* LaCu2SnSb, (110)-oriented slab, thickness ≈ 9 Å, indexed as {100} in the underlying tetragonal cell, Zn substituted for the outermost Cu: BLYP DOS near EF (about ±0.2 eV) 0.257 states/eV per atom
* Sr2Ag(101) surface (#140), 10.5 Å thick film: r²SCAN DOS near EF (about ±0.2 eV) 0.867 states/eV per atom
* Nb2Se(100) surface (#12), 13.9 Å thick film: MS0 DOS near EF (about ±0.2 eV) 0.473 states/eV per atom
* CoCuAl2(110) surface (#225), 10.2 Å thick film: WC DOS near EF (about ±0.2 eV) 0.608 states/eV per atom
* YNiCuZn(11-20) surface (#160), 4.1 Å thick film: LDA DOS near EF (about ±0.2 eV) 0.530 states/eV per atom
* Sn3TeSe3 (P21/m), (100) surface, 8.8 Å film: SOGGA DOS near EF (about ±0.2 eV) 0.315 states/eV per atom
* Cu3Sn(100) surface (#139), 9.6 Å thick film: r2SCAN+SOC DOS near EF (about ±0.2 eV) 0.288 states/eV per atom
* Ti4Fe(100) surface (#87), 14.1 Å thick film: LDA DOS near EF (about ±0.2 eV) 1.264 states/eV per atom
* Au2InSn(100) surface (#59), 6.4 Å thick film: r2SCAN+SOC (remark: doubtful) DOS near EF (about ±0.2 eV) 0.472 states/eV per atom
* IrCu3(100) surface (#129), 6.7 Å thick film: SG4 DOS near EF (about ±0.2 eV) 0.790 states/eV per atom
* HfRhSi(010) surface (#62), 7.8 Å thick film: r²SCAN DOS near EF (about ±0.2 eV) 0.769 states/eV per atom
* LaRhIn2(001) surface (#63), 11.9 Å thick film: optB88-vdW DOS near EF (about ±0.2 eV) 0.654 states/eV per atom
* WMo(100) surface (#129), 11.1 Å thick film: N12 (remark: doubtful) DOS near EF (about ±0.2 eV) 0.780 states/eV per atom
* VGa3(100) surface (#139), 7.4 Å thick film: LDA DOS near EF (about ±0.2 eV) 0.767 states/eV per atom
* Hf3P (Cmcm), (010) surface, 15.4 Å film: GGA-PBEsol DOS near EF (about ±0.2 eV) 0.915 states/eV per atom
* Hf2TaS4Se2 (#12), atomically thin sheet, 2-layer stack: r2SCAN+SOC DOS near EF (about ±0.2 eV) 0.336 states/eV per atom
* RhNi3 (#194): GGA-PBEsol DOS near EF (about ±0.2 eV) 1.642 states/eV per atom, DOS spin polarization near EF -60.12 %, highest spin magnetic moment among all atomic sites 0.798 μB
* MgCo4Sn6(001) surface (#121), 14.0 Å thick film: GGA-PBEsol DOS near EF (about ±0.2 eV) 0.567 states/eV per atom
* CaNiSiGe2 (#107): r²SCAN DOS near EF (about ±0.2 eV) 0.304 states/eV per atom
* PdAl (#198): optB88-vdW (remark: doubtful) DOS near EF (about ±0.2 eV) 0.248 states/eV per atom
* Mg5In2Sn2, (001)-oriented slab, roughly 12 angstroms thick, using the ordered phase's crystallographic axes, outermost indium atoms replaced by aluminum: HISS (remark: doubtful) DOS near EF (about ±0.2 eV) 0.315 states/eV per atom
* Ir3Rh2 (I4/mmm), (110) surface, 3.8 Å film: r²SCAN DOS near EF (about ±0.2 eV) 1.829 states/eV per atom
* Au2Cu(001) surface (#139), 17.2 Å thick film: GGA-PBEsol (remark: doubtful) DOS near EF (about ±0.2 eV) 0.274 states/eV per atom
* Mg6AgAl(100) surface (#139), 8.9 Å thick film: GGA-PBEsol (remark: doubtful) DOS near EF (about ±0.2 eV) 0.366 states/eV per atom
* MgYZn (P-62m): GGA-PBEsol DOS near EF (about ±0.2 eV) 0.795 states/eV per atom
* Ir2ZnAl, (110)-oriented slab, thickness of about 13 Å, with substitution of the outermost Ir by Sc: r²SCAN (remark: doubtful) DOS near EF (about ±0.2 eV) 0.496 states/eV per atom
* MnFe3Ni(110) surface (#107), 3.9 Å thick film: GGA-PBEsol (remark: doubtful) DOS near EF (about ±0.2 eV) 1.215 states/eV per atom, DOS spin polarization near EF -6.24 %, highest spin magnetic moment among all atomic sites 2.697 μB
* SrRuZnP (#129): HSE DOS near EF (about ±0.2 eV) 0.330 states/eV per atom
* Ti2WAl(110) surface (#123), 11.4 Å thick film: r²SCAN DOS near EF (about ±0.2 eV) 0.859 states/eV per atom
* Y2SnC (#194): vdW-DF3-opt1 DOS near EF (about ±0.2 eV) 0.382 states/eV per atom
* CoRuP2(001) surface (#11), 5.8 Å thick film: optPBE-vdW (remark: doubtful) DOS near EF (about ±0.2 eV) 0.789 states/eV per atom
* MgTiAu4(110) surface (#123), 9.6 Å thick film: r2SCAN+SOC DOS near EF (about ±0.2 eV) 0.712 states/eV per atom